DFT results

At the r²SCAN level, the MgO (B1) Σ3(55-7)/(-1-13)[1-10] ATGB (remark: not checked against measurements) shows a work of separation relative to the crystal's relaxed free surfaces of 5.11 J m⁻² and a single-crystal cleavage work parallel to the boundary planes of 7.58 J m⁻².
According to r²SCAN, the Σ57 [-111] symmetric tilt grain boundary on the (871) plane of body-centred cubic W (remark: not checked against measurements) has a work of separation relative to the crystal's relaxed free surfaces of 5.29 J m⁻² and a single-crystal cleavage work parallel to the boundary planes of 7.34 J m⁻².
According to r²SCAN, the Σ = 3 (55-7)/(-1-13) asymmetrical tilt boundary about [1-10] in carbon with the diamond cubic structure (remark: not checked against measurements; a lower structure may exist; may depend on the cell's size) has a work of separation relative to the crystal's relaxed free surfaces of 9.13 J m⁻².
According to r²SCAN, the Σ51 (117)[1-10] symmetric tilt grain boundary in rock-salt HfN (remark: not checked against measurements; may depend on the cell's size) has a work of separation relative to the crystal's relaxed free surfaces of 2.07 J m⁻².
At the r²SCAN level, the Σ19 (532)[-111] symmetric tilt grain boundary in diamond-cubic Ge (remark: not checked against measurements; a lower structure may exist; may depend on the cell's size) shows a work of separation relative to the crystal's relaxed free surfaces of 1.64 J m⁻².
At the r²SCAN level, the Σ11 (441)/(-2-25)[1-10] asymmetric tilt grain boundary in fcc Al (remark: not checked against measurements; a lower structure may exist) shows a work of separation relative to the crystal's relaxed free surfaces of 1.66 J m⁻².
According to r²SCAN, the Nb (bcc) Sigma 11 CSL grain boundary (symmetric tilt, plane (332), rotation axis [1-10]) (remark: not checked against measurements) has a work of separation relative to the crystal's relaxed free surfaces of 3.93 J m⁻² and a single-crystal cleavage work parallel to the boundary planes of 5.01 J m⁻².
According to r²SCAN, the Σ21 (4-21)[11-2] symmetric tilt grain boundary in rock-salt TiN (remark: not checked against measurements) has a work of separation relative to the crystal's relaxed free surfaces of 2.87 J m⁻² and a single-crystal cleavage work parallel to the boundary planes of 5.27 J m⁻².
At the r²SCAN level, the (-101) twin domain boundary in β-Ga2O3 (remark: not checked against measurements) shows a work of separation relative to the crystal's relaxed free surfaces of 1.96 J m⁻² and a single-crystal cleavage work parallel to the boundary planes of 3.10 J m⁻².
At the r²SCAN level, the Σ17 (334)[1-10] symmetric tilt grain boundary in bcc Fe (remark: not checked against measurements; r2SCAN probably overstates its magnetism) shows a work of separation relative to the crystal's relaxed free surfaces of 4.07 J m⁻².
According to r²SCAN, the Σ = 3 (55-7)/(-1-13) asymmetrical tilt boundary about [1-10] in silicon with the diamond cubic structure (remark: not checked against measurements; a lower structure may exist; the boundary was relaxed in a higher electronic state) has a work of separation relative to the crystal's relaxed free surfaces of 2.65 J m⁻².
At the r²SCAN level, the (21-32) twin boundary in hcp Hf (remark: not checked against measurements; may depend on the cell's size; the boundary is a wide layer) shows a work of separation relative to the crystal's relaxed free surfaces of 3.22 J m⁻².
At the r²SCAN level, the Σ = 99 (557) symmetric [1-10] tilt boundary in fcc Au (remark: not checked against measurements; a lower structure may exist; may depend on the cell's size) shows a work of separation relative to the crystal's relaxed free surfaces of 1.58 J m⁻².
At the r²SCAN level, the (11-20) twin boundary in WC-type WC (remark: not checked against measurements) shows a work of separation relative to the crystal's relaxed free surfaces of 5.26 J m⁻² and a single-crystal cleavage work parallel to the boundary planes of 8.05 J m⁻².
At the r²SCAN level, the TiC (B1) Σ3(110)/(114)[1-10] ATGB (remark: not checked against measurements; may depend on the cell's size) shows a work of separation relative to the crystal's relaxed free surfaces of 5.37 J m⁻².
According to r²SCAN, [1-210]-tilt (30-31) symmetric grain boundary in hexagonal close-packed zirconium (remark: not checked against measurements; r2SCAN puts another bulk phase lower; a lower structure may exist; may depend on the cell's size) has a work of separation relative to the crystal's relaxed free surfaces of 3.01 J m⁻².
According to r²SCAN, a (21-31) twin in MoP (WC prototype) (remark: not checked against measurements) has a work of separation relative to the crystal's relaxed free surfaces of 3.38 J m⁻² and a single-crystal cleavage work parallel to the boundary planes of 4.95 J m⁻².
At the r²SCAN level, the Σ57 (871)[-111] symmetric tilt grain boundary in bcc Ta (remark: not checked against measurements; may depend on the cell's size) shows a work of separation relative to the crystal's relaxed free surfaces of 4.45 J m⁻².
At the r²SCAN level, the (433) twin boundary in β-Sn (remark: not checked against measurements; r2SCAN puts another bulk phase lower; a lower structure may exist; may depend on the cell's size; the boundary is a wide layer) shows a work of separation relative to the crystal's relaxed free surfaces of 0.76 J m⁻².
According to r²SCAN, the (31-41) twin boundary in hcp Os (remark: not checked against measurements) has a work of separation relative to the crystal's relaxed free surfaces of 5.79 J m⁻² and a single-crystal cleavage work parallel to the boundary planes of 8.30 J m⁻².
According to r²SCAN, a (33-64) twin in TaN (WC prototype) (remark: not checked against measurements; a lower structure may exist) has a work of separation relative to the crystal's relaxed free surfaces of 3.40 J m⁻².
According to r²SCAN, the (312) twin boundary in rutile SnO2 (remark: not checked against measurements; a lower structure may exist; may depend on the cell's size) has a work of separation relative to the crystal's relaxed free surfaces of 2.12 J m⁻².